formula  symmetry  system  theory  remark  surface energy σ [J/m2]
tetragonal Pd2CuIn  I4/mmm, tetragonal  (213) facet  r2SCAN  -  1.4
tetragonal Sc4Ir3Zn  I4/mmm, tetragonal  (001) facet  r2SCAN  -  1.8
rhombohedral Rb6PdSi2  R-3m, rhombohedral  (10-11) facet  r2SCAN  perhaps lowered by a distortion  0.2
orthorhombic TlAgTe  Pnma, orthorhombic  (012) facet  r2SCAN+rVV10  perhaps lowered by a distortion  0.5
Hf5Tl2C3  R-3m  (01-18) surface  r2SCAN  -  2.0
cubic Zr6AuIn  Pm-3, cubic  (210) facet  r2SCAN  -  1.8
orthorhombic Hf3Ag4Ga4  Immm, orthorhombic  (011) facet  r2SCAN  -  1.4
tetragonal RbAu2Bi4  P42/mnm, tetragonal  (210) facet  r2SCAN+rVV10  -  0.5
rhombohedral antimony  R-3m, rhombohedral  (0001) facet  r2SCAN  -  0.1
rhombohedral Ba9Y2Si6O24  R-3, rhombohedral  (01-15) facet  r2SCAN  perhaps lowered by a distortion  0.9
cubic VIr3  Pm-3m, cubic  (111) facet  r2SCAN  -  2.8
tetragonal Ru2Be2Ga  P4/mbm, tetragonal  (110) facet  r2SCAN  -  2.3
orthorhombic Y2Ge5  Pmmn, orthorhombic  (001) facet  r2SCAN  -  1.0
triclinic Cu2ZnSnTe3Se  P1, triclinic  (010) facet  r2SCAN+rVV10  -  0.5
C15 HfNi2  Fd-3m  (331) surface, no spin  r2SCAN  -  2.4
hexagonal YPd2Al3  P6/mmm, hexagonal  (10-10) facet  r2SCAN  -  1.5
Sr5Au2O8  I4/mmm  (101) surface  r2SCAN  -  0.8
tetragonal NaSmO2  I41/amd, tetragonal  (101) facet  r2SCAN  -  0.8
tetragonal Hg2Cd2ZnSe5  I-4m2, tetragonal  (001) facet  r2SCAN  -  0.1
hexagonal Ti3Cr2Ge3  P63/mcm, hexagonal  (10-10) facet, spin polarisation off  r2SCAN+rVV10  -  2.2
rhombohedral SrHf(BO3)2  R-3, rhombohedral  (10-17) facet  r2SCAN  perhaps lowered by a distortion  0.8
monoclinic Y2Co3Si5  C2/c, monoclinic  (20-1) facet  r2SCAN  -  1.6
triclinic Y12Si5S28  P1, triclinic  (010) facet  r2SCAN+rVV10  -  0.8
trigonal GaSiO3  P-31m, trigonal  (11-20) facet  r2SCAN  -  1.3
rhombohedral Ta4V9  R-3m, rhombohedral  (10-14) facet  r2SCAN  -  2.6
tetragonal GdNiGa3Ge  I4mm, tetragonal  (103) facet  r2SCAN  -  1.3
trigonal MgGeTeO6  P312, trigonal  (0001) facet  r2SCAN  may be polar  2.3
tetragonal Sr2CuO2Se  P4/mmm, tetragonal  (001) facet  r2SCAN  -  0.7
Hf4AlN2  Cmcm  (011) surface  r2SCAN  -  2.1
Ta3Rh  Pm-3n  (110) surface  PBEsol  -  3.2
LiHgI3  Cmc21  (010) surface  r2SCAN+rVV10  -  0.1
TaTe5  Cmcm  (021) surface  vdW-DF-cx  -  0.3